{"compound": "Sb₂Te₃ (diantimony tritelluride)", "space_group": "R3̄m", "system": "(0001) plane strained biaxially by +3%", "method": "r2SCAN+rVV10", "lowest zone-center optical phonon frequency (negative if imaginary) [cm⁻¹]": 45.16}
{"compound": "tetragonal LaOBiS₂", "method": "PET-MAD-S 1.6+D3(BJ) (machine-learned potential)", "lowest zone-center optical phonon frequency (negative if imaginary) [cm⁻¹]": 20.85}
{"compound": "MoSTe", "space_group": "R3m", "system": "(0001) plane strained biaxially by +3.6%", "method": "PBE+D3(BJ)", "lowest zone-center optical phonon frequency (negative if imaginary) [cm⁻¹]": 159.6}
{"compound": "In3AlO6", "space_group": "Cm", "method": "MACE-MPA-0 (machine-learned potential)", "lowest zone-center optical phonon frequency (negative if imaginary) [cm⁻¹]": -83.00}
{"compound": "Zn₄SSe₂Te", "space_group": "Amm2", "method": "Stillinger-Weber (force field)", "lowest zone-center optical phonon frequency (negative if imaginary) [cm⁻¹]": 79.06}
{"compound": "Al2SeS", "space_group": "P-6m2", "method": "PBE+D3(BJ)", "lowest zone-center optical phonon frequency (negative if imaginary) [cm⁻¹]": 24.47, "orientationally averaged electronic relative permittivity ε_r,∞": 6.351, "n_∞ (orientational average)": 2.520, "signed birefringence (n_ε − n_ω)": -0.336}
{"compound": "MnFe₂Pt₄Ni₅", "space_group": "Pmmm", "method": "SevenNet-l3i5 (machine-learned potential)", "lowest zone-center optical phonon frequency (negative if imaginary) [cm⁻¹]": 61.70}
{"compound": "wurtzite aluminum monophosphide", "system": "(0001) plane strained biaxially by +1%", "method": "DFT (r2SCAN)", "lowest zone-center optical phonon frequency (negative if imaginary) [cm⁻¹]": 112.6}
{"compound": "B1 aluminium nitride", "system": "(001) plane strained biaxially by -3%", "method": "MEAM (force field)", "lowest zone-center optical phonon frequency (negative if imaginary) [cm⁻¹]": 178.7}
{"compound": "3R-copper indium oxide", "system": "-3% [0001] uniaxial strain, lateral dimensions fixed", "method": "PET-OMat-S+D3(BJ) (machine-learned potential)", "lowest zone-center optical phonon frequency (negative if imaginary) [cm⁻¹]": 129.9}
{"compound": "HfWTi₂Si₄", "space_group": "Pm", "method": "PET-MAD-S 1.6 (machine-learned potential)", "lowest zone-center optical phonon frequency (negative if imaginary) [cm⁻¹]": 114.3}
{"compound": "NaInO₂ (sodium indate)", "space_group": "R3̄m", "method": "MACE-MPA-0 (machine-learned potential)", "lowest zone-center optical phonon frequency (negative if imaginary) [cm⁻¹]": 135.5}
{"compound": "rock-salt PbSe", "space_group": "Fm-3m", "system": "-1.6% biaxial strain in the (001) plane", "method": "PET-OMat-S (machine-learned potential)", "lowest zone-center optical phonon frequency (negative if imaginary) [cm⁻¹]": 22.66}
{"compound": "BaCa7Zn4S12", "space_group": "Pm", "method": "PET-OMat-S (machine-learned potential)", "lowest zone-center optical phonon frequency (negative if imaginary) [cm⁻¹]": 40.63}
{"compound": "InAs (indium monoarsenide)", "system": "(110) plane strained biaxially by +3%", "method": "PBE+D3(BJ)", "lowest zone-center optical phonon frequency (negative if imaginary) [cm⁻¹]": 193.5}
{"compound": "HgCdSTe", "space_group": "P3m1", "system": "uniaxial [112̄0] strain of -0.75%", "method": "PET-OMAD-S (machine-learned potential)", "lowest zone-center optical phonon frequency (negative if imaginary) [cm⁻¹]": 19.86}
{"compound": "HfZrO₄ (hafnium zirconate)", "space_group": "I4̄m2", "method": "DFT-PBEsol", "lowest zone-center optical phonon frequency (negative if imaginary) [cm⁻¹]": 126.4, "orientationally averaged electronic relative permittivity ε_r,∞": 4.308}
{"compound": "InGaAlP₃", "space_group": "Imm2", "method": "DFT-PBE", "lowest zone-center optical phonon frequency (negative if imaginary) [cm⁻¹]": 85.72}
{"compound": "Pt3NiGeSi3", "space_group": "Pm", "method": "MACE-MPA-0 (machine-learned potential)", "lowest zone-center optical phonon frequency (negative if imaginary) [cm⁻¹]": 48.93}
{"compound": "ZnO", "space_group": "F-43m", "system": "+3% uniaxial strain along [111], other dimensions held", "method": "PET-OMat-S (machine-learned potential)", "lowest zone-center optical phonon frequency (negative if imaginary) [cm⁻¹]": 335.5}
{"compound": "SrCaZr₂O₆", "space_group": "P4/mmm", "method": "DFT-PBE", "lowest zone-center optical phonon frequency (negative if imaginary) [cm⁻¹]": -149.4}
{"compound": "ZrN", "space_group": "P63/mmc", "method": "DFT-PBEsol", "lowest zone-center optical phonon frequency (negative if imaginary) [cm⁻¹]": 125.2}
{"compound": "Sc₄In₃N₇", "space_group": "R3m", "method": "PET-OMAD-S (machine-learned potential)", "lowest zone-center optical phonon frequency (negative if imaginary) [cm⁻¹]": 65.91}
{"compound": "B2 rubidium chloride", "system": "uniaxial [110] strain of +2.4%", "method": "SevenNet-l3i5 (machine-learned potential)", "lowest zone-center optical phonon frequency (negative if imaginary) [cm⁻¹]": 71.49}
{"compound": "GaN (gallium mononitride)", "space_group": "P6₃/mmc", "system": "pressurized to 10 GPa", "method": "DFT-PBEsol", "lowest zone-center optical phonon frequency (negative if imaginary) [cm⁻¹]": -333.9}
{"compound": "Zn₂SSe", "space_group": "P4̄m2", "method": "DFT-PBEsol", "lowest zone-center optical phonon frequency (negative if imaginary) [cm⁻¹]": 69.76, "orientationally averaged electronic relative permittivity ε_r,∞": 6.713}
{"compound": "SrPbTiSnO6", "space_group": "Pmm2", "system": "on the lattice of BaSrTiSnO6", "method": "DFT (LDA)", "lowest zone-center optical phonon frequency (negative if imaginary) [cm⁻¹]": -47.86}
{"compound": "PbGeAs₂", "space_group": "R3m", "method": "revPBE+D3(BJ)", "lowest zone-center optical phonon frequency (negative if imaginary) [cm⁻¹]": 31.03}
{"compound": "tetragonal barium metatitanate", "space_group": "P4mm", "system": "uniaxial [110] strain of -1.2%", "method": "DFT-PBEsol", "lowest zone-center optical phonon frequency (negative if imaginary) [cm⁻¹]": -55.20, "orientationally averaged electronic relative permittivity ε_r,∞": 6.136, "n_∞ (orientational average)": 2.477, "experimental value": "unstrained BaTiO3 (P4mm): electronic permittivity = 5.8 (square of refractive index), refractive index = 2.365 (at 546 nm)"}
{"compound": "HfTiB₄", "space_group": "P6/mmm", "system": "+3.6% [0001] uniaxial strain, lateral dimensions fixed", "method": "DFT (r2SCAN)", "lowest zone-center optical phonon frequency (negative if imaginary) [cm⁻¹]": 205.7}
{"compound": "Cu2O", "space_group": "Pn-3m", "system": "+1.5% uniaxial strain along [111]", "method": "rigid-ion Morse (force field)", "lowest zone-center optical phonon frequency (negative if imaginary) [cm⁻¹]": -29.86}
{"compound": "Ge5S2SeTe2", "space_group": "I4mm", "method": "MACE-MPA-0 (machine-learned potential)", "lowest zone-center optical phonon frequency (negative if imaginary) [cm⁻¹]": -110.3}